First-principles data

Calculations on AlB4N5 (R3m) (at 5 GPa) with r2SCAN meta-GGA yield a lattice parameter along the a axis of 2.658 angstrom, a unit cell dimension c of 32.72 angstrom, a mass per unit volume of 3.491 g/cm3, a mean nearest-neighbour distance of 1.563 angstrom, a shortest bond length from B to its first coordination sphere of 1.521 angstrom and a longest B–X distance (X = first-shell neighbor) of 1.623 angstrom. With vdW-DF-C09, we obtain for HfSb2 (I4/mcm) an enthalpy of formation of -0.45 eV atom⁻¹. Calculations on Zr2TaNb5O12 (P1) with DFT (PBEsol) (remark: doubtful) yield an average ε∞ of 7.341 and a polarization-averaged long-wavelength refractive index of 2.709. Calculations on CIrLaSi (P4/nmm) with DFT (PBEsol) yield a bulk elastic modulus of 156 GPa. With rVV10, we obtain for orthorhombic Sb2Se3 (Pnma) (-3% equibiaxial strain in (010), other strain components zero) a lowest optical-branch frequency at the BZ center (negative for an imaginary mode) of 18.80 1/cm. Calculations on Ba4CaSe5 (R-3m) with r2SCAN meta-GGA yield a lowest optical-branch frequency at the BZ center (negative for an imaginary mode) of 41.06 1/cm. With DFT (PBEsol), we obtain for CoSn2 (I4/mcm) (+3% [110] uniaxial strain) a lowest optical-branch frequency at the BZ center (negative for an imaginary mode) of 96.45 1/cm. Calculations on Ni5Os (Cmmm) with MACE-MPA-0 (machine-learned potential) yield an atomic volume of 11.6 Å³/atom. Calculations on VF2Cl2 (P2/c) (at 1.5 GPa) with r²SCAN+D3(BJ) yield a computed VBM–CBM gap of 0.33 eV. Calculations on CNbV (P2_1/m) with PBEsol+DMFT yield a largest long-lived d-shell local moment in the paramagnetic state of 0.134 μ_B, a highest instantaneous on-site magnetic moment of the d electrons of 1.784 μ_B and a quasiparticle mass renormalization of 1.163. With DFT (PBEsol), we obtain for L10 NiFe (P4/mmm) (+0.5% biaxial strain in the (110) plane) (remark: doubtful) an average vF of 4.508 10⁵ m/s. Calculations on ErMg2 (I4_1/amd) with r2SCAN meta-GGA yield a net magnetic moment μ of 0.95 Bohr magnetons per atom. With MACE-MPA-0 (machine-learned potential), we obtain for KOSbSr2 (P4/mmm) (remark: without LO-TO splitting) an ω_max(Γ) of 302 1/cm. Calculations on Al3B2As5 (R3m) (on the lattice of Ga3B2As5) with M06-SX yield a computed VBM–CBM gap of 1.39 eV. Calculations on BaCaHgSb2 (Cmc2_1) with r2SCAN meta-GGA yield a direction-averaged hole mass mh (harmonic mean) of 0.170 mₑ. Calculations on Ni3PdSi4 (Amm2) (+1% isotropic strain within the (100) plane) with HSE06 hybrid DFT yield a computed VBM–CBM gap of 0.00 eV.